SrAg5In7 (Imm2) by r2SCAN -> ε″ (interband, 0.5 eV) 116, ε″ (interband, 0.75 eV) 88, ε″ (interband, 1 eV) 69, ε″ (interband, 1.25 eV) 51, ε″ (interband, 1.5 eV) 43, ε″ (interband, 2 eV) 22
pyrite-type platinum diantimonide (Pa$\bar{3}$) by r2SCAN -> ε″ (interband, 0.5 eV) 6.5, ε″ (interband, 0.75 eV) 8.0, ε″ (interband, 1 eV) 20, ε″ (interband, 1.25 eV) 16, ε″ (interband, 1.5 eV) 19, ε″ (interband, 2 eV) 32
monoclinic Sr$_{2}$Pt$_{2}$Bi (C2/c) by r²SCAN+rVV10 -> ε″ (interband, 3 eV) 9.9, ε″ (interband, 5 eV) 7.0
cubic ScMgPdIn (F$\bar{4}$3m) by r2SCAN -> ε″ (interband, 0.5 eV) 22, ε″ (interband, 0.75 eV) 52, ε″ (interband, 1 eV) 37, ε″ (interband, 1.25 eV) 18, ε″ (interband, 1.5 eV) 9.8, ε″ (interband, 2 eV) 7.0
tetragonal RhPtAl$_{2}$ (P4/mmm) by r2SCAN -> ε″ (interband, 0.5 eV) 33, ε″ (interband, 0.75 eV) 38, ε″ (interband, 1 eV) 19, ε″ (interband, 1.25 eV) 11, ε″ (interband, 1.5 eV) 10, ε″ (interband, 2 eV) 8.6
Ca12MgZn6 (Im-3) by r2SCAN -> ε″ (interband, 3 eV) 2.5, ε″ (interband, 5 eV) 3.1
orthorhombic Ca$_{3}$Ir$_{2}$Zn$_{3}$ (Cmcm) by r2SCAN -> ε″ (interband, 3 eV) 9.5, ε″ (interband, 5 eV) 4.6
tetragonal Mg$_{2}$Rh$_{5}$PdB$_{2}$ (P4/mbm) by r2SCAN -> ε″ (interband, 3 eV) 11, ε″ (interband, 5 eV) 6.7